AlHfN3Nb (#156) / GGA-PBEsol / formation energy: -1.4 eV atom⁻¹
Ba2ZnAl (Imm2) / r2SCAN+SOC (remark: doubtful: it includes the strain energy of another functional's geometry) / formation energy: -0.2 eV atom⁻¹
AlBa2Pt (#160) / r²SCAN / formation energy: -0.7 eV atom⁻¹
Pd3SSe4W (#156) / PET-MAD-S 1.6 (machine-learned potential) (remark: doubtful: it includes the strain energy of another functional's geometry) / formation energy: 0.0 eV atom⁻¹
ScAuGa (Imm2) / GGA-PBEsol / formation energy: -0.8 eV atom⁻¹
Ag2F8U (#139) / GGA-PBEsol / formation energy: -2.4 eV atom⁻¹
Cs2NbS4V (#187) / TM / formation energy: -1.1 eV atom⁻¹
Pd3Ge (Pmmn) / PET-MAD-S 1.6 (machine-learned potential) / formation energy: -0.3 eV atom⁻¹